Calculated properties

Q: What does DFT (r2SCAN) give for an O atom (bonded to 2 Ga and 2 Zn; 2.84 Å from the defect) at an O vacancy (charge 0; the missing O was bonded to 1 In, 1 Ga and 1 Zn; nearest metals In at 1.7 Å, Ga at 1.7 Å, Zn at 2.4 Å, Ga at 3.0 Å and Zn at 3.7 Å) in low-density amorphous structure of InGaZnO₄ at 4.75 grams per cubic centimetre (remark: not checked against measurements; a learned potential made the glass; with the core hole its sign may differ)?
A: The initial-state O 1s binding-energy shift (relative to its element's mean in the defect-free film) is 0.22 eV and the initial-state O 1s binding-energy shift (relative to the same atom without the defect) is 0.15 eV.

Task: estimate the scalar-relativistic ωB97M-V result for a pair of neutral Sc and Kr atoms in vacuum (lowest-energy state found, with respect to the isolated atoms) (remark: not checked against measurements).
Answer: interaction energy (0.25 Å apart) 8170.5 eV, interaction energy (0.3 Å apart) 5345.5 eV, interaction energy (0.35 Å apart) 3712.7 eV, interaction energy (0.4 Å apart) 2613.9 eV, interaction energy (0.45 Å apart) 1838.7 eV and interaction energy (0.5 Å apart) 1333.3 eV

Q: What does PBEsol on r²SCAN+rVV10 geometries give for V_O at the 180° domain wall parallel to (100) in the polar orthorhombic Pca2₁ phase of Hf₀.₅Zr₀.₅O₂ (cation layers stacked alternately along c, same tetragonal pattern and aligned polar layers across the wall, defect (q = 0) at nonpolar parent site (0.25, 0.25, 0.25), O site of coordination number 4, one defect for every 51 Å² of wall) (remark: not checked against measurements; the fixed cell favours places midway through a step)?
A: The binding energy to the wall (positive if they attract) is 0.002 eV.

Q: What does DFT-PBEsol give for wz-Al₀.₇₅Sc₀.₂₅N with a cation-site Gd concentration of 8.33% (fully relaxed Al₃₂Sc₁₂Gd₄N₄₈ supercell, one special quasi-random structure)?
A: The static permittivity perpendicular to c (at fixed strain) is 10.39 and the static permittivity along c (at fixed strain) is 14.26.

Task: estimate the TASK on r²SCAN geometries result for the P42/mnm phase of SnO₂ containing 1.7×10²¹ fluorine atoms per cm³ in place of 3.12% of its oxygen atoms (periodic charge-neutral doping, pristine r2SCAN lattice constants, SOC not included) (remark: not checked against measurements).
Answer: Fermi level above the conduction band edge (undoped host with as many electrons in jellium) 1.505 eV

Task: estimate the harmonic transition-state theory on optB88-vdW//rev-vdW-DF2 result for the reaction CH₃CH(CH₂)NC* + O* → CH₃C(CH₂)NC* + OH* on the Ni(111) surface (remark: the same calculation in rev-vdW-DF2 missed its lab check on barriers).
Answer: log10 of the forward rate constant in s⁻¹ (200 °C, per site at unit coverages) 3.4, log10 of the forward rate constant in s⁻¹ (300 °C, per site at unit coverages) 5.1, log10 of the forward rate constant in s⁻¹ (400 °C, per site at unit coverages) 6.2 and log10 of the backward rate constant in s⁻¹ (300 °C, per site at unit coverages) 4.9

Q: What does one-shot HSE06 on r²SCAN+rVV10 orbitals and geometries give for a vacuum-separated Hf₀.₅Zr₀.₅O₂ (100) slab containing 6 cation layers and constructed from the monoclinic structure (space group P21/c) (Hf/Zr on alternate atomic planes, both surfaces substituted, each with 1 × (3 O → 2 N) per 27 Å² cell) (remark: not checked against measurements)?
A: The surface energy (mean of both faces, relative to the crystal and free NH3 and H2O at 0 K) is 4.38 J/m2, the energy relative to the bulk monoclinic (P21/c) phase and free NH3 and H2O at 0 K is 1250.1 meV per cation, the energy change from the bare film (per 3 O replaced by 2 N, taking up NH3 and giving off H2O, negative if favorable) is 4.558 eV and the change in ionisation energy from the bare film (from the bulk band edge, mean of both faces) is -1.88 eV.

Task: estimate the DFT (r2SCAN) result for an O atom (bonded to 1 In and 3 Ga at 1.87 to 2.56 Å) in In-Ga-Zn oxide (amorphous, 1:4:1 metal atomic ratio) (undefected host, quenched structure no. 1) (remark: such values missed their lab check; a learned potential made the glass).
Answer: quadrupole coupling C_Q of ¹⁷O -2.14 MHz and field-gradient asymmetry η 0.75

Task: estimate the ωB97M-V/C-PCM//B3LYP-D4 result for the cleavage of the Si–O bond in the Al silicate model cluster Si(OH)₃-OAl(OH)₂(H₂O) by aqueous H₃PO₄ (3 added explicit waters, c(etchant) = 1 mol/L, along the associative path) (remark: this method missed its lab check; includes the metal's uptake of water; the metal may hold too few waters; forms with a further bridge, which can be much lower, were left out).
Answer: Gibbs energy of the reactant complex relative to the separated reactants (25 °C) -5.7 kJ/mol, Gibbs energy of the first transition state relative to the separated reactants (Si-O forms and 2 H transfers, 25 °C) 49.7 kJ/mol, Gibbs energy of the first intermediate relative to the separated reactants (adduct, 25 °C) 22.3 kJ/mol, Gibbs energy of the second transition state relative to the separated reactants (H transfer, 25 °C) 42.9 kJ/mol, Gibbs energy of the second intermediate relative to the separated reactants (adduct, 25 °C) 26.5 kJ/mol and Gibbs energy of the third transition state relative to the separated reactants (Si-O breaks and 2 H transfers, 25 °C) 47.2 kJ/mol

Q: What does DFT (r2SCAN) give for interstitial H next to interstitial O in monoclinic HfO2 in P21/c (charge -1, C1 symmetry, atom: the defect's H, with 1 O and 2 Hf as neighbours)?
A: The single-atom (Einstein) wavenumber (stiffest axis, with all other atoms held) is 3546 cm-1, the single-atom (Einstein) wavenumber (middle axis, with all other atoms held) is 1004 cm-1 and the single-atom (Einstein) wavenumber (softest axis, with all other atoms held) is 808 cm-1.

Task: estimate the PBE0-D3(BJ)//ωB97X-D3(BJ) result for the Br⁺ + Os + 2e⁻ channel in the electron ionization of gas-phase OsBr (remark: not checked against measurements; includes a large, rough spin-orbit shift).
Answer: thermochemical threshold energy at 0 K 14.94 eV

Q: What does RPBE//rev-vdW-DF2 give for breakdown of WO(C₂H₄)Cl₃ already adsorbed on tungsten (110) into WOCl₃* and C₂H₄* (remark: this method puts whole depositions too far uphill; a bond is so stretched that an adsorbate may be little more than its pieces)?
A: The reaction energy (each species adsorbed separately) is -1.39 eV.

Task: estimate the HISS result for substitutional N at the O site in amorphous In₂O₃ (on a fourfold-coordinated O site with In neighbors at 2.06, 2.13, 2.21 and 2.44 Å in the defect-free host) (remark: a learned potential made the glass; not checked against measurements, and a related check on crystals missed; a single hole may be bound too weakly; one site in one model).
Answer: transition level below conduction band (+1/0) 0.46 eV, transition level below conduction band (0/-1) 1.02 eV, transition level above valence band (+1/0) 2.37 eV and transition level above valence band (0/-1) 1.81 eV

Q: What does scalar-relativistic Hartree-Fock give for an isolated pair of neutral Ga and Xe atoms (lowest electronic state found, relative to the separate atoms) (remark: not checked against measurements)?
A: The interaction energy (2.2 Å apart) is 3.560 eV, the interaction energy (2.4 Å apart) is 2.065 eV, the interaction energy (2.6 Å apart) is 1.219 eV, the interaction energy (2.8 Å apart) is 0.725 eV, the interaction energy (3 Å apart) is 0.431 eV and the interaction energy (3.25 Å apart) is 0.223 eV.

Q: What does rev-vdW-DF2 give for an ordered monolayer of the phosphonic acid C8H19O3P (R-PO(OH)2 → RPO3H* + ½ H2, R = octyl) on (0001) face of bare cobalt (molecules packed at 3.17 per nm², 1 to a cell) (remark: this kind of calculation missed its lab check; such tilts were far too large)?
A: The tilt of the tails from the surface normal is 58 degrees.

Task: estimate the scalar-relativistic Hartree-Fock result for an isolated pair of neutral Ti and Br atoms (lowest electronic state found, relative to the separate atoms) (remark: not checked against measurements).
Answer: interaction energy (0.6 Å apart) 750.4 eV, interaction energy (0.7 Å apart) 464.8 eV, interaction energy (0.8 Å apart) 300.2 eV, interaction energy (0.9 Å apart) 195.0 eV, interaction energy (1 Å apart) 125.5 eV and interaction energy (1.1 Å apart) 83.09 eV